Computed values

compound; space group; system; functional; remark; result
the gas-phase dissociative electron attachment e⁻ + HNMe2 → NMe2⁻ + H; -; parent molecule: dimethylamine; PBE0-D3(BJ)//ωB97X-D3(BJ); not checked against measurements; thermochemical threshold energy at 0 K 3.38 eV
surface of amorphous Al2O3, initially clean, with HF adsorbed at an areal density of 2.7 nm⁻²; -; 1.11 nm² surface cell; r2SCAN+rVV10; "a rebuilt layer, which a real surface needn't reach; one patch of a glass that a learned potential made"; "mean Bader charge before the modification (surface O bonded to 1 H of the added atoms) -1.68 e; mean Bader charge after the modification (surface O bonded to 1 H of the added atoms) -1.49 e; mean length of the intact back bonds to Al before the modification (surface O bonded to 1 H of the added atoms) 1.703 Å; mean length of the intact back bonds to Al after the modification (surface O bonded to 1 H of the added atoms) 1.865 Å"
gas-phase reaction AlMe3(NH2Me) → AlMe3 + MeNH2; -; -; r2SCAN-D4//PBE0-D3(BJ); this method missed its lab check; bond dissociation enthalpy at 298 K 112.8 kJ/mol
wurtzite AlN with 25% Zn and 12.5% Ta on the cation sublattice; -; single-domain, fully relaxed Al30Zn12Ta6N48 supercell, one special quasi-random structure; r2SCAN+rVV10; -; "clamped-ion piezoelectric constant e33 -0.67 C/m²; internal-strain part of the piezoelectric constant e33 2.40 C/m²; clamped-ion elastic constant C33 434 GPa"
F(ads) on amorphous InGaZnO4, OH coverage 6.9 groups/nm²; -; adsorbate density 0.86 nm^-2; r2SCAN+rVV10; "not checked against measurements; one small patch, and a learned potential made the glass; the surface is metastable, as it has a lower form"; "adsorption energy (negative if bound) -2.59 eV; adsorption energy (against half a free F2 molecule) -1.73 eV"
surface reaction CH2CH* + O* ⟶ C2H2* + OH* on the Pt(111) slab; -; -; rev-vdW-DF2; not checked against measurements; reaction energy (each species adsorbed separately) 0.00 eV
Cu_6 cluster supported on a MoS2 monolayer; -; minimum-energy piled-up or vertical arrangement; r2SCAN+rVV10; -; "shortest Cu-Cu distance within the cluster 2.34 Å; shortest distance to a surface S atom 2.22 Å; net Bader charge on the cluster 0.85 e; net Hirshfeld spin moment on the cluster 0.0 μB; adhesion energy against the free cluster frozen in this shape (positive if bound) 4.00 eV"
B(OMe)3 adsorbed on α-cristobalite SiO2(101) with 4.9 single silanols per nm²; -; coverage 0.61 per nm², intact; r2SCAN+rVV10; -; "net Bader charge on the adsorbate 0.05 e; vacuum level shift on adsorption -0.55 eV"
reaction BaCl2(g) + e⁻ → BaCl⁻(g) + Cl(g); -; -; CCSD(T)//ωB97X-D3(BJ); not checked against measurements; thermochemical threshold energy at 0 K 3.86 eV
amorphous InGaZnO_x (In/Ga/Zn molar ratio 3/1/2); -; In atom (bonded to 5 O at 2.01 to 2.59 Å), non-defective cell, melt-quench realization 2; r2SCAN with semicore states; "such values missed their lab check, which had only other elements; a learned potential made the glass"; quadrupole coupling C_Q of ¹¹⁵In -341 MHz
the gas-phase dissociative ionization e⁻ + WO2(OMe) → WO(OMe) + O⁺ + 2 e⁻; -; -; PBE0-D3(BJ)//ωB97X-D3(BJ); not checked against measurements; thermochemical threshold energy at 0 K 20.89 eV
NiF(H2O)5⁺ (aq); -; six-coordinate octahedral, total spin 1; ωB97M-V/SMD//B3LYP-D4 with no outer waters; -; "intrinsic atomic orbital charge on Ni 1.42 e; intrinsic atomic orbital charge on the F ligand -0.85 e; mean intrinsic atomic orbital charge per water ligand 0.09 e; intrinsic atomic orbital charge on the most positive H 0.434 e; spin population on Ni 1.79"
diamond cubic silicon; Fd-3m, #227; substitutional Ge impurity complexed with an interstitial H atom, μ_tot(q = +1) = 0 μB, μ_tot(q = 0) = 1 μB; r2SCAN; "one charge is never the lowest (negative U); this method missed its lab check"; "transition level above valence band (+1/0) 0.64 eV; transition level below conduction band (+1/0) 0.14 eV"
single Mo adatom on one pseudomorphic layer of Co grown on Cu(111); -; -; r2SCAN+rVV10; "this method missed its lab check on metal adatoms; the added element's arrangement is assumed"; adsorption energy from the free atom (negative if bound) -4.114 eV
Ga3Ni5; Cmmm, #65; structure optimized with r2SCAN, axes chosen so that b > a > c; PBEsol + Boltzmann transport with a constant mean free path; the same calculation in r2SCAN missed its lab check; "apparent carrier density from the size of the mean Hall coefficient at 295 K 3.11 ×10²² cm⁻³; Hall mobility at 295 K per nm of mean free path 1.56 cm²/(V s)"
gas-phase dissociative electron attachment e⁻ + ZnCl(dmp) → ZnCl + dmp⁻; -; dmp: 3-dimethylaminopropyl; ωB97M-V//ωB97X-D3(BJ); not checked against measurements; thermochemical threshold energy at 0 K 3.56 eV
the second transition state in the aqueous cleavage of the Si-C bond of Si(OH)F2-CH2SiH3 (a cluster model of SiC or SiCO) by F⁻; -; "3 further explicit waters, etchant at 1 mol/L, associative path; at this point: Si-O forms, Si-C breaks and H transfer"; ωB97M-V/SMD//B3LYP-D4; -; "Si-C Wiberg bond order (bond to the leaving group) 0.32; intrinsic atomic orbital charge on the central Si 1.94 e; intrinsic atomic orbital charge on the leaving C -1.10 e; Si-O Wiberg bond order (forming bond) 0.42"
post-reaction complex of the ligand exchange WF6 + Zn(C2H5)2 → W(C2H5)F5 + Zn(C2H5)F in the gas phase; -; total electron spin 0; ωB97X-D3(BJ); -; "W-F distance (bond that the reaction breaks) 2.02 Å; W-F Mayer bond order (bond that the reaction breaks) 0.57; Zn-C distance (bond that the reaction breaks) 4.60 Å; Zn-C Mayer bond order (bond that the reaction breaks) 0.00; W-C distance (bond that the reaction forms) 2.14 Å; W-C Mayer bond order (bond that the reaction forms) 1.03"
boron at the coincidence-lattice interface of rhodium (111) with the oxygen-terminated (0001) face of α-quartz SiO2; -; areal solute density 1/0.81 nm⁻², commensurate 13:4 surface cells, θ = 13.9°, ε(SiO2) = -1.5%, -1.5%; PBEsol; "the same calculation in r2SCAN missed its lab check; an idealized interface, with no sites tried inside the SiO2; the fracture surfaces are metastable; the bare oxygen-rich face may have a lower form"; Rice-Wang change in the work of separation per solute atom (negative if embrittling) (solute on the Rh fracture surface) 0.80 eV
the reaction RuCl2(CO)3(g) + 4 [AlH(CH3)2]2(g) → RuAl6(s) + 2 AlCl(g) + 3 CO(g) + 4 H2(g) + 16 CH3(g); -; -; optB88-vdW//rev-vdW-DF2; this method missed its lab check, putting depositions too far uphill; "electronic reaction energy 32.33 eV; reaction free energy with each gas at 1 bar (200 °C) 17.50 eV; reaction free energy with each gas at 1 bar (300 °C) 14.81 eV; reaction free energy with each gas at 1 bar (400 °C) 12.14 eV"
Mo(N(CH3)2)3 adsorbed on Mo(321); -; -; rev-vdW-DF2; -; "net Bader charge on the adsorbate -0.83 e; work function change on adsorption (one adsorbate per 1.67 nm²) -0.88 eV; highest harmonic wavenumber of the adsorbate 3098 cm-1"
Be + Ne system (two neutral atoms in free space); -; putative electronic ground state; scalar-relativistic r2SCAN; -; "highest occupied orbital energy (0.6 Å apart) -4.43 eV; highest occupied orbital energy (0.7 Å apart) -4.47 eV; highest occupied orbital energy (0.8 Å apart) -4.46 eV; highest occupied orbital energy (0.9 Å apart) -4.45 eV; highest occupied orbital energy (1 Å apart) -4.43 eV; highest occupied orbital energy (1.1 Å apart) -4.43 eV"
gaseous B2H6; -; name: diborane; r2SCAN-D4//ωB97X-D3(BJ); this method's mean absolute error is over its lab check's limit; vertical ionization energy 11.50 eV
the gas-phase reaction RuCpEt(CO)2 → RuCpEt(CO) + CO; -; -; PBE0-D3(BJ); this method missed its lab check; "bond dissociation enthalpy at 298 K 160.0 kJ/mol; reaction entropy at 298 K and 1 bar 150 J/(mol K)"
the aqueous cleavage of the Si-O bond of Si(OH)-O at a corner of the prism Si6O9, on the edge between its two triangles, whose other corners bear H (a cluster model of SiO2) by F⁻; -; 3 further explicit waters, etchant at 1 mol/L, associative path; r2SCAN-D4/SMD//B3LYP-D4; this method missed its lab check; "Gibbs energy of the reactant complex relative to the separated reactants (25 °C) 6.2 kJ/mol; Gibbs energy of the first transition state relative to the separated reactants (Si-F forms, 25 °C) 34.4 kJ/mol; Gibbs energy of the intermediate relative to the separated reactants (adduct, 25 °C) 10.1 kJ/mol; Gibbs energy of the second transition state relative to the separated reactants (Si-O breaks, 25 °C) 51.1 kJ/mol; Gibbs energy of the product complex relative to the separated reactants (25 °C) 5.4 kJ/mol"
Si substituting for Ni at the coincidence interface of Si-terminated NiSi2(111) with Ti-terminated TiN(111); -; substituting for Ni 1.7 Å from the interface plane, one antisite atom per 0.88 nm², matched at 7:12 surface cells, rotated by 10.9°, TiN strained by -2.8% and -2.8%; r2SCAN; "not checked against measurements; an idealized interface, with no sites tried inside the TiN"; segregation energy from a substitutional site in bulk NiSi2 (negative if bound) -0.27 eV
Sn on In's site with added H near the interface of amorphous HfO2 on amorphous In2O3; -; 3.0 Å into the amorphous In2O3 from interface 1; HSE06; "one site in one model; includes a wider rearrangement of the stack; not checked against measurements"; passivation reaction energy (negative if exothermic) exchanging atoms with H2 molecules (Fermi level at mid-gap of amorphous In2O3) -2.26 eV
Mg-doped polar orthorhombic Hf0.5Zr0.5O2 (Pca2₁) with Mg on 3.12% of cation sites and charge-compensating vacancies on 1.56% of O sites; -; Zr16Hf15MgO63 SQS (one configuration), (111) film, in-plane strain +2% biaxial, single domain, long axis labelled 1, polarization axis labelled 3 with its sense taken from the fluorite parent; r2SCAN; not checked against measurements; "elastic constant C44 75 GPa; elastic constant C55 55 GPa; elastic constant C66 97 GPa"
reaction SnF4(C2H4)(g) + e⁻ → SnF4(g) + C2H4⁺(g) + 2e⁻; -; -; B2GP-PLYP-D3(BJ)//ωB97X-D3(BJ); not checked against measurements; thermochemical threshold energy at 0 K 10.63 eV
gaseous C2F3Cl⁻; -; doublet, anion of: chlorotrifluoroethylene; ωB97X-D3(BJ); -; "highest Hirshfeld spin population on one F atom 0.06; lowest Hirshfeld spin population on one C atom 0.04; highest Hirshfeld spin population on one C atom 0.51; Hirshfeld spin population on the Cl atom 0.37"
free-standing (111) slab of polar orthorhombic (Pca21) HfO2 with 5 cation layers; -; P ∥ c, 4 × (O → NH) per face, 45 Å² cell; r2SCAN+rVV10; not checked against measurements; "change from the bulk in the spacing between cation layers 1 and 2 (counted from the polarization's positive face) -0.3 %; change from the bulk in the spacing between cation layers 2 and 3 (counted from the polarization's positive face) 0.9 %; change from the bulk in the spacing between cation layers 3 and 4 (counted from the polarization's positive face) 0.7 %; change from the bulk in the spacing between cation layers 4 and 5 (counted from the polarization's positive face) -1.5 %"
amorphous InGaZnO_x (In/Ga/Zn molar ratio 2/1/2); -; "In atom (neighbours O at 2.07, 2.12, 2.13, 2.15 and 2.21 Å; nearest metal Ga at 3.16 Å; 6.45 Å from the defect) at an O vacancy holding one H (charge 0; as H on metal; the missing O was bonded to 1 In, 1 Ga and 1 Zn; nearest metals Ga at 1.8 Å, Zn at 1.9 Å, In at 2.7 Å, Zn at 3.0 Å and Zn at 3.3 Å)"; r2SCAN; "not checked against measurements; a learned potential made the glass; it may ionize in a larger cell; this method's Ga and In couplings were 30 to 70% too small in two measured radicals; the isotropic part lacks core polarization; this form is never the stable one in HSE06"; "isotropic ¹¹⁵In hyperfine coupling 165 MHz; principal ¹¹⁵In hyperfine value (smallest in size) 161 MHz; principal ¹¹⁵In hyperfine value (middle in size) 161 MHz; principal ¹¹⁵In hyperfine value (largest in size) 174 MHz"